Simulation summary

According to rev-vdW-DF2, an ordered monolayer of the carboxylic acid C3H6O2 (R-COOH → RCOO* + H*, R = ethyl, H* on a surface anion) on clean GaN(10-10) (4.06 molecules per nm², 2 per cell) (remark: not checked against measurements) has an energy of reaction per attached molecule starting from the unfunctionalised substrate and the gas (negative if downhill) of -3.22 eV and a monolayer formation energy per unit area from the uncoated surface and the gas (negative if favourable) of -13.1 eV/nm².
According to r2SCAN+rVV10 on rev-vdW-DF2 geometries, an ordered monolayer of the alcohol C4H10O (R-OH → RO* + H*, R = butyl, H* on a surface anion) on clean rutile GeO2(110) (2.8 molecules per nm², 1 per cell) (remark: not checked against measurements; sensitive to the slab's thickness) has an energy of reaction per attached molecule starting from the unfunctionalised substrate and the gas (negative if downhill) of -2.02 eV.
According to BEEF-vdW on rev-vdW-DF2 geometries, an ordered monolayer of the alcohol C4H10O (R-OH → RO* + ½ H2, R = butyl) on clean Cu(100) single-crystal surface (3.94 molecules per nm², 1 per cell) (remark: not checked against measurements) has an energy of reaction per attached molecule starting from the unfunctionalised substrate and the gas (negative if downhill) of -0.30 eV and a work function of the unfunctionalized surface of 4.73 eV.
According to rev-vdW-DF2, an ordered monolayer of the amine C12H27N (R-NH2 → RNH2*, R = dodecyl) on bare Pd(111) (4.36 molecules per nm², 2 per cell) (remark: not checked against measurements; r2SCAN+rVV10's magnetism here may be an artefact) has an energy of reaction per attached molecule starting from the unfunctionalised substrate and the gas (negative if downhill) of -1.81 eV, a monolayer formation energy per unit area from the uncoated surface and the gas (negative if favourable) of -7.9 eV/nm² and a work function of the unfunctionalized surface of 5.56 eV.
At the rev-vdW-DF2 level, an ordered monolayer of the carboxylic acid C7H6O2 (R-COOH → RCOO* + ½ H2, R = phenyl) on clean Rh(111) single-crystal surface (4.02 molecules per nm², 2 per cell) (remark: not checked against measurements) shows an energy of reaction per attached molecule starting from the unfunctionalised substrate and the gas (negative if downhill) of -1.20 eV, a monolayer formation energy per unit area from the uncoated surface and the gas (negative if favourable) of -4.8 eV/nm² and a work function of the unfunctionalized surface of 5.45 eV.
According to BEEF-vdW on rev-vdW-DF2 geometries, an ordered monolayer of the carboxylic acid C3H6O2 (R-COOH → RCOO* + H*, R = ethyl, H* on a surface anion) on clean rutile SnO2(110) (2.33 molecules per nm², 1 per cell) (remark: not checked against measurements; sensitive to the slab's thickness) has an energy of reaction per attached molecule starting from the unfunctionalised substrate and the gas (negative if downhill) of -2.29 eV.
At the rev-vdW-DF2 level, an ordered monolayer of the thiol C8H18S (R-SH → RS* + ½ H2, R = octyl) on pristine tetragonal W2N (001), isostructural with β-Mo2N (5.46 molecules per nm², 1 per cell) (remark: not checked against measurements; the uncoated surface has a lower, rebuilt form) shows an energy of reaction per attached molecule starting from the unfunctionalised substrate and the gas (negative if downhill) of -2.85 eV and a monolayer formation energy per unit area from the uncoated surface and the gas (negative if favourable) of -15.5 eV/nm².
At the rev-vdW-DF2 level, an ordered monolayer of the amine C10H6F17N (R-NH2 → RNH2*, R = 1H,1H,2H,2H-perfluorodecyl) on clean Au(111) single-crystal surface (3.43 molecules per nm², 1 per cell) (remark: not checked against measurements; without the herringbone reconstruction) shows an energy of reaction per attached molecule starting from the unfunctionalised substrate and the gas (negative if downhill) of -1.29 eV, a monolayer formation energy per unit area from the uncoated surface and the gas (negative if favourable) of -4.4 eV/nm² and a work function of the unfunctionalized surface of 5.47 eV.
At the r2SCAN+rVV10 on rev-vdW-DF2 geometries level, an ordered monolayer of the silanetriol C11H24O3Si (O-H* + R-Si(OH)3 → O-Si(OH)2R* + H2O, R = undec-10-enyl) on 4H-SiC (0001) bearing a single OH on each uppermost Si atom (4.88 molecules per nm², 2 per cell) (remark: not checked against measurements; on the hexagonally stacked one of this polytype's two terraces; the silanes aren't cross-linked) shows an energy of reaction per attached molecule starting from the unfunctionalised substrate and the gas (negative if downhill) of -0.72 eV.
At the BEEF-vdW on rev-vdW-DF2 geometries level, an ordered monolayer of the amine C6H7N (R-NH2 → RNH2*, R = phenyl) on bare monoclinic ZrO2(-111) (2.25 molecules per nm², 1 per cell) (remark: not checked against measurements) shows an energy of reaction per attached molecule starting from the unfunctionalised substrate and the gas (negative if downhill) of -1.15 eV.
At the r2SCAN+rVV10 on rev-vdW-DF2 geometries level, an ordered monolayer of the carboxylic acid C9H18O2 (R-COOH → RCOO* + H*, R = octyl, H* on a surface anion) on bare β-Ga2O3(010) (1.46 molecules per nm², 1 per cell) (remark: not checked against measurements; the uncoated surface has a lower, rebuilt form) shows an energy of reaction per attached molecule starting from the unfunctionalised substrate and the gas (negative if downhill) of -4.27 eV.
According to BEEF-vdW on rev-vdW-DF2 geometries, an ordered monolayer of the carboxylic acid C12H22O2 (R-COOH → RCOO* + ½ H2, R = undec-10-enyl) on clean Mo(110) single-crystal surface (3.58 molecules per nm², 1 per cell) (remark: not checked against measurements; a carboxylate has bent over, and binds through its carbon too) has an energy of reaction per attached molecule starting from the unfunctionalised substrate and the gas (negative if downhill) of -2.41 eV.
At the rev-vdW-DF2 level, an ordered monolayer of the phosphonic acid C2H7O3P (R-PO(OH)2 → RPO3H* + ½ H2, R = ethyl) on bare Ir(111) (4.49 molecules per nm², 2 per cell) (remark: not checked against measurements; a thicker slab probably binds a little more strongly) shows an energy of reaction per attached molecule starting from the unfunctionalised substrate and the gas (negative if downhill) of -1.37 eV and a monolayer formation energy per unit area from the uncoated surface and the gas (negative if favourable) of -6.2 eV/nm².
At the optB88-vdW on rev-vdW-DF2 geometries level, an ordered monolayer of the thiol C11H22S (R-SH → RS* + ½ H2, R = undec-10-enyl) on bare Ag(111) (4.63 molecules per nm², 1 per cell) (remark: not checked against measurements; without the metal adatoms that real thiolates bind) shows an energy of reaction per attached molecule starting from the unfunctionalised substrate and the gas (negative if downhill) of -1.91 eV.
At the optB88-vdW on rev-vdW-DF2 geometries level, an ordered monolayer of the thiol C8H18S (R-SH → RS* + ½ H2, R = octyl) on bare WC(0001), ending in W (5.47 molecules per nm², 2 per cell) (remark: not checked against measurements) shows an energy of reaction per attached molecule starting from the unfunctionalised substrate and the gas (negative if downhill) of -2.99 eV.
At the r2SCAN+rVV10 on rev-vdW-DF2 geometries level, an ordered monolayer of the sulfonic acid C18H38O3S (R-SO3H → RSO3* + ½ H2, R = octadecyl) on clean Ta(110) single-crystal surface (5.21 molecules per nm², 2 per cell) (remark: not checked against measurements) shows an energy of reaction per attached molecule starting from the unfunctionalised substrate and the gas (negative if downhill) of -4.15 eV and a work function of the unfunctionalized surface of 5.00 eV.
According to BEEF-vdW on rev-vdW-DF2 geometries, an ordered monolayer of the thiol C11H24OS (R-SH → RS* + ½ H2, R = 11-hydroxyundecyl) on bare Pt(111) (4.28 molecules per nm², 2 per cell) (remark: not checked against measurements) has an energy of reaction per attached molecule starting from the unfunctionalised substrate and the gas (negative if downhill) of -1.88 eV and a work function of the unfunctionalized surface of 5.92 eV.
According to optB88-vdW on rev-vdW-DF2 geometries, an ordered monolayer of the aminosilane C10H17NSi (O-H* + R-SiMe2(NMe2) → O-SiMe2R* + HNMe2, R = phenyl) on hydroxyl-terminated α-Al2O3(1-102) (4.1 terminal + 4.1 bridging OH per nm²) (2.05 molecules per nm², 1 per cell) (remark: not checked against measurements) has an energy of reaction per attached molecule starting from the unfunctionalised substrate and the gas (negative if downhill) of -1.49 eV.
At the r2SCAN+rVV10 on rev-vdW-DF2 geometries level, an ordered monolayer of the phosphonic acid C12H27O3P (R-PO(OH)2 → RPO3* + H2, R = dodecyl) on clean Al(111) single-crystal surface (4.15 molecules per nm², 2 per cell) (remark: not checked against measurements; a thicker slab binds a little more weakly) shows an energy of reaction per attached molecule starting from the unfunctionalised substrate and the gas (negative if downhill) of -4.26 eV.
At the optB88-vdW on rev-vdW-DF2 geometries level, an ordered monolayer of the amine C4H11N (R-NH2 → RNH2*, R = butyl) on clean Ni(111) single-crystal surface (5.5 molecules per nm², 2 per cell) (remark: not checked against measurements) shows an energy of reaction per attached molecule starting from the unfunctionalised substrate and the gas (negative if downhill) of -1.15 eV.
At the rev-vdW-DF2 level, an ordered monolayer of the phosphonic acid C6H2F5O3P (R-PO(OH)2 → RPO3H* + H*, R = pentafluorophenyl, H* on a surface anion) on bare monoclinic HfO2(001) (2.53 molecules per nm², 2 per cell) (remark: not checked against measurements; the surface may rebuild to a lower form; protons moved, so the layer isn't quite the equation's product; includes a rearrangement of the surface) shows an energy of reaction per attached molecule starting from the unfunctionalised substrate and the gas (negative if downhill) of -4.15 eV and a monolayer formation energy per unit area from the uncoated surface and the gas (negative if favourable) of -10.5 eV/nm².
At the BEEF-vdW on rev-vdW-DF2 geometries level, an ordered monolayer of the thiol C4H10S (R-SH → RS* + ½ H2, R = butyl) on bare ZrN(100) (3.18 molecules per nm², 1 per cell) (remark: not checked against measurements) shows an energy of reaction per attached molecule starting from the unfunctionalised substrate and the gas (negative if downhill) of -1.82 eV and a work function of the unfunctionalized surface of 2.71 eV.
At the rev-vdW-DF2 level, an ordered monolayer of the silanetriol C10H7F17O3Si (O-H* + R-Si(OH)3 → O-Si(OH)2R* + H2O, R = 1H,1H,2H,2H-perfluorodecyl) on Si(111), with one OH on each top Si atom (2.23 molecules per nm², 2 per cell) (remark: not checked against measurements; the silanes aren't cross-linked) shows an energy of reaction per attached molecule starting from the unfunctionalised substrate and the gas (negative if downhill) of -1.68 eV and a monolayer formation energy per unit area from the uncoated surface and the gas (negative if favourable) of -3.8 eV/nm².
At the BEEF-vdW on rev-vdW-DF2 geometries level, an ordered monolayer of the amine C6H7N (R-NH2 → RNH2*, R = phenyl) on bare wurtzite ZnO(10-10) (2.98 molecules per nm², 1 per cell) (remark: not checked against measurements) shows an energy of reaction per attached molecule starting from the unfunctionalised substrate and the gas (negative if downhill) of -1.34 eV.
At the rev-vdW-DF2 level, an ordered monolayer of the phosphonic acid C8H19O3P (R-PO(OH)2 → RPO3H* + H*, R = octyl, H* on a surface anion) on bare hexagonal La2O3(0001) (3.74 molecules per nm², 2 per cell) (remark: not checked against measurements; protons moved, so the layer isn't quite the equation's product; includes a rearrangement of the surface) shows an energy of reaction per attached molecule starting from the unfunctionalised substrate and the gas (negative if downhill) of -4.07 eV and a monolayer formation energy per unit area from the uncoated surface and the gas (negative if favourable) of -15.2 eV/nm².
At the optB88-vdW on rev-vdW-DF2 geometries level, an ordered monolayer of the thiol C18H38S (R-SH → RS* + ½ H2, R = octadecyl) on clean RuAl(110) (5.32 molecules per nm², 2 per cell) (remark: not checked against measurements; r2SCAN+rVV10's magnetism here may be an artefact) shows an energy of reaction per attached molecule starting from the unfunctionalised substrate and the gas (negative if downhill) of -3.96 eV.
According to optB88-vdW on rev-vdW-DF2 geometries, an ordered monolayer of the phosphonic acid C11H25O4P (R-PO(OH)2 → RPO3H* + H*, R = 11-hydroxyundecyl, H* on a surface anion) on clean AlN(10-10) (4.32 molecules per nm², 2 per cell) (remark: not checked against measurements; protons moved, so the layer isn't quite the equation's product; the molecules pull a cation off the surface, and may etch it) has an energy of reaction per attached molecule starting from the unfunctionalised substrate and the gas (negative if downhill) of -7.10 eV.
At the rev-vdW-DF2 level, an ordered monolayer of the alkyne C10H18 (Ge-H* + R-C≡CH → Ge-CH=CHR*, R = octyl) on H–Ge(111) (one H on each surface Ge) (4.81 molecules per nm², 2 per cell) (remark: not checked against measurements) shows an energy of reaction per attached molecule starting from the unfunctionalised substrate and the gas (negative if downhill) of -2.56 eV and a monolayer formation energy per unit area from the uncoated surface and the gas (negative if favourable) of -12.3 eV/nm².
According to BEEF-vdW on rev-vdW-DF2 geometries, an ordered monolayer of the phosphonic acid C8H19O3P (R-PO(OH)2 → RPO3H* + ½ H2, R = octyl) on clean Re(0001) single-crystal surface (4.36 molecules per nm², 2 per cell) (remark: not checked against measurements) has an energy of reaction per attached molecule starting from the unfunctionalised substrate and the gas (negative if downhill) of -2.18 eV and a work function of the unfunctionalized surface of 5.24 eV.
According to BEEF-vdW on rev-vdW-DF2 geometries, an ordered monolayer of the phosphonic acid C12H27O3P (R-PO(OH)2 → RPO3H* + H*, R = dodecyl, H* on a surface anion) on bare MgO(100) (3.79 molecules per nm², 1 per cell) (remark: not checked against measurements) has an energy of reaction per attached molecule starting from the unfunctionalised substrate and the gas (negative if downhill) of -2.53 eV.
According to r2SCAN+rVV10 on rev-vdW-DF2 geometries, an ordered monolayer of the carboxylic acid C12H22O2 (R-COOH → RCOO* + ½ H2, R = undec-10-enyl) on clean Co(0001) single-crystal surface (5.44 molecules per nm², 2 per cell) (remark: not checked against measurements) has an energy of reaction per attached molecule starting from the unfunctionalised substrate and the gas (negative if downhill) of -1.91 eV and a work function of the unfunctionalized surface of 5.12 eV.
According to rev-vdW-DF2, an ordered monolayer of the silanetriol C6H7F9O3Si (O-H* + R-Si(OH)3 → O-Si(OH)2R* + H2O, R = 1H,1H,2H,2H-perfluorohexyl) on β-Si3N4(0001) with OH at 6.0 × 10¹⁴ cm⁻² and NH at 6.0 × 10¹⁴ cm⁻² (2 molecules per nm², 1 per cell) (remark: not checked against measurements; the silanes aren't cross-linked; the uncoated surface has a lower, rebuilt form) has an energy of reaction per attached molecule starting from the unfunctionalised substrate and the gas (negative if downhill) of -1.09 eV and a monolayer formation energy per unit area from the uncoated surface and the gas (negative if favourable) of -2.2 eV/nm².